DFT results

- gaseous ZnI2, name: zinc diiodide: B2GP-PLYP-D3(BJ)//ωB97X-D3(BJ) IP_vert 9.67 eV
- gaseous RuMe(CO)2, name: dicarbonyl(methyl)ruthenium: ωB97M-V//ωB97X-D3(BJ) (remark: not checked against measurements) IP_vert 8.64 eV, ionization energy (adiabatic) 7.14 eV, VDE of the anion 2.10 eV
- gaseous IO, name: iodine monoxide: PBE0-D3(BJ)//ωB97X-D3(BJ) (remark: not checked against measurements) IP_vert 9.80 eV, EA (vertical) 2.17 eV, adiabatic electron affinity 2.22 eV, VDE of the anion 2.25 eV
- gaseous MoHF, name: fluorohydridomolybdenum: CCSD(T)//ωB97X-D3(BJ) (remark: not checked against measurements) IP_vert 8.66 eV, ionization energy (adiabatic) 8.59 eV, adiabatic electron affinity 1.34 eV, VDE of the anion 2.23 eV
- gaseous GeF2(NH2)2, name: diaminodifluorogermane: ωB97M-V//ωB97X-D3(BJ) (remark: not checked against measurements) IP_vert 10.91 eV, ionization energy (adiabatic) 9.93 eV, adiabatic electron affinity 0.18 eV, VDE of the anion 2.48 eV
- gaseous (SiMe2OMe)2O, name: 1,3-dimethoxytetramethyldisiloxane: ωB97M-V//ωB97X-D3(BJ) IP_vert 9.89 eV
- gaseous BCl2(StBu), name: (tert-butanethiolato)dichloroborane: B2GP-PLYP-D3(BJ)//ωB97X-D3(BJ) (remark: not checked against measurements) IP_vert 9.56 eV, ionization energy (adiabatic) 9.08 eV, adiabatic electron affinity 0.22 eV, VDE of the anion 1.31 eV
- gaseous CrH2, name: chromium dihydride: ωB97M-V//ωB97X-D3(BJ) (remark: not checked against measurements; spin-contaminated) IP_vert 8.74 eV
- gaseous InMe(PH3), name: methyl(phosphine)indium: ωB97M-V//ωB97X-D3(BJ) (remark: not checked against measurements) IP_vert 7.16 eV, ionization energy (adiabatic) 6.86 eV
- gaseous GeI4, name: germanium tetraiodide: PBE0-D3(BJ)//ωB97X-D3(BJ) IP_vert 9.11 eV
- gaseous CHBrI2, name: bromodiiodomethane: CCSD(T)//ωB97X-D3(BJ) IP_vert 9.32 eV
- gaseous AgCl(N2), name: chloro(dinitrogen)silver: ωB97M-V//ωB97X-D3(BJ) (remark: not checked against measurements) IP_vert 9.77 eV, ionization energy (adiabatic) 9.68 eV, adiabatic electron affinity (anion is a weakly bound complex of fragments) 1.03 eV, anion VDE (anion is a weakly bound complex of fragments) 1.56 eV
- gaseous TaCl4(StBu), name: (tert-butanethiolato)tetrachlorotantalum: ωB97M-V//ωB97X-D3(BJ) (remark: not checked against measurements) IP_vert 9.67 eV, ionization energy (adiabatic) 8.50 eV, EA (vertical) 2.41 eV, adiabatic electron affinity 2.68 eV, VDE of the anion 2.91 eV
- gaseous SnO(OH)2, name: dihydroxooxotin: PBE0-D3(BJ)//ωB97X-D3(BJ) (remark: not checked against measurements) IP_vert 9.94 eV, ionization energy (adiabatic) 9.52 eV, EA (vertical) 1.00 eV, adiabatic electron affinity 2.19 eV, VDE of the anion 3.21 eV
- gaseous InMe2(NMe2), name: (dimethylamido)dimethylindium: ωB97M-V//ωB97X-D3(BJ) (remark: not checked against measurements) IP_vert 7.46 eV, ionization energy (adiabatic) 6.95 eV, adiabatic electron affinity 0.29 eV, VDE of the anion 1.08 eV
- gaseous GeH2(tBu), name: (tert-butyl)dihydridogermanium: B2GP-PLYP-D3(BJ)//ωB97X-D3(BJ) (remark: not checked against measurements) IP_vert 7.75 eV, ionization energy (adiabatic) 6.96 eV, EA (vertical) 0.85 eV, adiabatic electron affinity 1.50 eV, VDE of the anion 2.00 eV
- gaseous SiF2(OSiMe3), name: difluoro(trimethylsiloxo)silicon: PBE0-D3(BJ)//ωB97X-D3(BJ) (remark: not checked against measurements) IP_vert 9.17 eV, adiabatic ionization energy (rearranged cation) 5.98 eV, EA (vertical) 1.01 eV, adiabatic electron affinity 1.93 eV, VDE of the anion 2.96 eV
- gaseous Co(CO)(NO), name: carbonyl(nitrosyl)cobalt: CCSD(T)//ωB97X-D3(BJ) (remark: not a one-electron transition, so may not be a spectrum's first strong band) IP_vert 7.50 eV
- gaseous BiF, name: bismuth monofluoride: CCSD(T)//ωB97X-D3(BJ) (remark: not checked against measurements) IP_vert 8.36 eV, ionization energy (adiabatic) 8.34 eV, EA (vertical) 1.24 eV, adiabatic electron affinity 1.38 eV, VDE of the anion 1.39 eV
- gaseous HfBr(NMe2)2, name: bromobis(dimethylamido)hafnium: B2GP-PLYP-D3(BJ)//ωB97X-D3(BJ) (remark: not checked against measurements) IP_vert 6.05 eV, ionization energy (adiabatic) 5.88 eV, EA (vertical) 0.45 eV, adiabatic electron affinity 0.51 eV, VDE of the anion 0.66 eV
- gaseous Ge(OEt), name: ethoxogermanium: B2GP-PLYP-D3(BJ)//ωB97X-D3(BJ) (remark: not checked against measurements) IP_vert 6.74 eV, ionization energy (adiabatic) 6.30 eV, EA (vertical) 0.44 eV, adiabatic electron affinity 0.61 eV, VDE of the anion 0.73 eV
- gaseous SnMe(OMe), name: methoxo(methyl)tin: r²SCAN-D4//ωB97X-D3(BJ) (remark: not checked against measurements) IP_vert 8.17 eV, ionization energy (adiabatic) 7.89 eV, EA (vertical) 0.62 eV, adiabatic electron affinity 0.78 eV, VDE of the anion 0.96 eV
- gaseous InHI, name: hydridoiodoindium: PBE0-D3(BJ)//ωB97X-D3(BJ) (remark: not checked against measurements) IP_vert 7.92 eV, ionization energy (adiabatic) 7.08 eV, adiabatic electron affinity 2.24 eV
- gaseous ZnH(NHtBu), name: (tert-butylamido)hydridozinc: ωB97M-V//ωB97X-D3(BJ) (remark: not checked against measurements) IP_vert 8.05 eV, ionization energy (adiabatic) 7.84 eV
- gaseous Nb(NtBu)F3, name: (tert-butylimido)trifluoroniobium: r²SCAN-D4//ωB97X-D3(BJ) (remark: not checked against measurements) IP_vert 9.64 eV, ionization energy (adiabatic) 9.04 eV, adiabatic electron affinity 0.76 eV, VDE of the anion 1.79 eV
- gaseous GeHEt2, name: diethylhydridogermanium: CCSD(T)//ωB97X-D3(BJ) (remark: not checked against measurements) IP_vert 7.47 eV, ionization energy (adiabatic) 6.60 eV, EA (vertical) 0.72 eV, adiabatic electron affinity 1.37 eV, VDE of the anion 1.87 eV
- gaseous c-C4H2F4, name: 3,3,4,4-tetrafluorocyclobutene: r²SCAN-D4//ωB97X-D3(BJ) (remark: this method's mean absolute error is over its lab check's limit) IP_vert 11.35 eV, adiabatic electron affinity 0.22 eV
- gaseous AsOBr2, name: dibromooxoarsenic: CCSD(T)//ωB97X-D3(BJ) (remark: not checked against measurements) IP_vert 9.98 eV, adiabatic ionization energy (rearranged cation) 8.99 eV, EA (vertical) 3.65 eV, adiabatic electron affinity 4.26 eV, VDE of the anion 4.57 eV
- gaseous GeH2Et2, name: diethylgermane: B2GP-PLYP-D3(BJ)//ωB97X-D3(BJ) (remark: not checked against measurements) IP_vert 9.88 eV, ionization energy (adiabatic) 8.95 eV
- gaseous NiBr2, name: nickel dibromide: r²SCAN-D4//ωB97X-D3(BJ) (remark: not checked against measurements) IP_vert 10.13 eV, adiabatic electron affinity 2.69 eV
- gaseous SnH(OMe)3, name: hydridotrimethoxotin: r²SCAN-D4//ωB97X-D3(BJ) (remark: not checked against measurements) IP_vert 9.10 eV, ionization energy (adiabatic) 8.90 eV, adiabatic electron affinity 0.90 eV, VDE of the anion 2.26 eV
- gaseous LaCp2, name: bis(cyclopentadienyl)lanthanum: r²SCAN-D4//ωB97X-D3(BJ) (remark: not checked against measurements) IP_vert 4.68 eV, ionization energy (adiabatic) 4.72 eV, EA (vertical) 0.40 eV